DFT results

According to PBEsol, Ni2PtRu3W2 [Fmmm] has a theoretical Eg of 0.00 eV.
At the PET-MAD-S 1.6+D3(BJ) (machine-learned potential) level, YHBr2 [P63/mmc] shows an elastic stiffness coefficient c44 of 7.16 GPa and a Hill-averaged Poisson ratio of 0.227.
According to r²SCAN, PtScLiSi [F-43m] (remark: doubtful) has an average electron effective mass of 0.79 m0.
According to HISS, CsBrCl2 [P63/mmc] has a theoretical Eg of 4.51 eV.